Calculated properties

PBEsol gives a C atom occupying a N lattice site (CN) in AlBN2 in No. 115 (1 in 16) a cell parameter a of 2.795 Å, a cell parameter along the c axis of 4.166 Å, a mean dopant–neighbour distance over the 4 closest atoms of 1.796 Å and a relative change in volume per atom of 0.857 %. PBEsol predicts that MgGeNP in P3m1 has a cell parameter a of 3.557 Å, a cell parameter along the c axis of 6.105 Å, a D_calc of 3.523 g/cm3, an average nearest-neighbor distance of 2.018 Å and an avg. NN distance (Ge) of 1.812 Å.